Simulation summary

ωB97M-V/SMD//B3LYP-D4 with no outer waters gives aqueous-phase [NbO(C2H3O2)(OH)2(H2O)] (distorted octahedral, singlet, ligand bound by 2 carboxyl O; ligand, in any protonation state: acetate) an IAO-derived charge on the niobium atom of 1.84 e, an intrinsic atomic orbital charge on the acetate ligand of -0.51 e, a ⟨q_IAO⟩ of the OH ligands of -0.39 e, an IAO partial charge on the oxo oxygen of -0.66 e, an intrinsic atomic orbital (IAO) charge of the aqua ligand of 0.12 e and a maximum hydrogen IAO charge of 0.433 e.
ωB97M-V/SMD//B3LYP-D4 with no outer waters gives aqueous [NbO(C2H4NO2)(OH)2(H2O)] (distorted octahedral, singlet, ligand bound by 1 amine N and 1 carboxyl O; ligand, in any protonation state: glycinate) an IAO-derived charge on the niobium atom of 1.81 e, an intrinsic atomic orbital charge on the glycinate ligand of -0.42 e, a ⟨q_IAO⟩ of the OH ligands of -0.42 e, an intrinsic atomic orbital (IAO) charge of the aqua ligand of 0.12 e, an IAO partial charge on the oxo oxygen of -0.67 e and a maximum hydrogen IAO charge of 0.432 e.
ωB97M-V/SMD//B3LYP-D4 with no outer waters gives [NbO(OH)2(H2O)3]⁺ dissolved in water (distorted octahedron, spin multiplicity 1) an IAO-derived charge on the niobium atom of 1.85 e, an IAO partial charge on the oxo oxygen of -0.64 e, a ⟨q_IAO⟩ of the OH ligands of -0.37 e, a ⟨q_IAO⟩ of the H₂O ligands of 0.18 e and a maximum hydrogen IAO charge of 0.450 e.
ωB97M-V/SMD//B3LYP-D4 with no outer waters gives aqueous [NbO(C2H6O7P2)(OH)(H2O)2] (distorted octahedral, singlet, ligand bound by 2 phosphoryl O, protonated at alcohol O and phosphoryl O ×2; ligand, in any protonation state: 1-hydroxyethane-1,1-diphosphonate) an IAO-derived charge on the niobium atom of 1.83 e, an intrinsic atomic orbital charge on the 1-hydroxyethane-1,1-diphosphonate ligand of -1.14 e, a ⟨q_IAO⟩ of the H₂O ligands of 0.15 e, a sum of IAO atomic charges over the OH ligand of -0.35 e, an IAO partial charge on the oxo oxygen of -0.63 e and a maximum hydrogen IAO charge of 0.455 e.
ωB97M-V/SMD//B3LYP-D4 with no outer waters predicts that NbO(C6H4O2)(OH)2(H2O)⁻ (aq) (distorted octahedral, singlet, ligand bound by 2 phenolic O; ligand, in any protonation state: catecholate) has an IAO-derived charge on the niobium atom of 1.78 e, an intrinsic atomic orbital charge on the catecholate ligand of -1.20 e, a ⟨q_IAO⟩ of the OH ligands of -0.46 e, an IAO partial charge on the oxo oxygen of -0.76 e, an intrinsic atomic orbital (IAO) charge of the aqua ligand of 0.10 e and a maximum hydrogen IAO charge of 0.424 e.